Simulation summary

| formula | space group | case | functional | remark | formation energy E_f [eV] |
|---|---|---|---|---|---|
| TaMo3S8 | Pmm2 | neutral O interstitial, 24-atom cell, from the pure elements | PBE+D3(BJ) | - | 0.03 |
| Si3GeO8 | P1 | neutral point defect Vac_{O} (site 2 of 8), 24-atom cell, from the pure elements | DFT (PBEsol) | - | 4.20 |
| HZO (HfZrO4) | P-421m | neutral point defect Hf_{Zr}, 24-atom cell, from the pure elements | DFT-LDA | doubtful: it includes the strain energy of another functional's geometry | -0.31 |
| Si7Ge | Cm | neutral Ge-on-Si antisite (site 7 of 7), 32-atom cell, Si-rich | PET-MAD-S 1.6 (machine-learned potential) | - | -0.13 |
| In2Ga6Se5S3 | P3m1 | neutral point defect Vac_{Se} (site 5 of 5), 48-atom cell, from the pure elements | DFT-LDA | doubtful: it includes the strain energy of another functional's geometry | 3.02 |
| Li2ZrRh4Bi | R-3m | neutral point defect Li_{Zr}, 32-atom cell, from the pure elements | DFT (PBEsol) | doubtful: it includes the strain energy of another functional's geometry | 3.07 |
| GeSb2Se4 | R-3m | neutral point defect Sb_{i}, 28-atom cell, from the pure elements | r2SCAN meta-GGA | doubtful: it includes the strain energy of another functional's geometry | 2.20 |
| WMoTe4 | P-6m2 | neutral point defect Te_{i}, 24-atom cell, from the pure elements | PBE+D3(BJ) | - | 4.76 |
| MoPBr | - | neutral point defect P_{Br} in a sheet, 36-atom cell, from the pure elements | r2SCAN meta-GGA | - | 0.10 |
| BeZnSe2 | P3m1 | neutral point defect Be_{Zn}, 36-atom cell, from the pure elements | PET-OMat-S (machine-learned potential) | - | -0.28 |
| ZrTiN2 | Pmmn | neutral point defect Vac_{Ti}, 32-atom cell, from the pure elements | DFT (PBEsol) | - | 3.77 |
| CdSnF6 | R-3 | neutral Sn-on-Cd antisite, 32-atom cell, from the pure elements | DFT (PBEsol) | doubtful: it includes the strain energy of another functional's geometry | -0.25 |
| MgZn3F8 | Immm | neutral F vacancy (site 2 of 3), 36-atom cell, from the pure elements | r2SCAN+D4 | doubtful: it includes the strain energy of another functional's geometry | 6.09 |
| Ag3Cd | P63/mmc | neutral point defect Ag_{Cd}, 24-atom cell, Ag-rich | DFT (PBEsol) | - | -0.01 |
| monoclinic Ga2S3 | Cc | neutral Li interstitial, 30-atom cell, Ga-rich | PET-OMat-S (machine-learned potential) | - | -1.81 |
| Na3Cl2Br | P-6m2 | neutral point defect Cl_{Br}, 24-atom cell, from the pure elements | r2SCAN meta-GGA | doubtful: it includes the strain energy of another functional's geometry | -0.34 |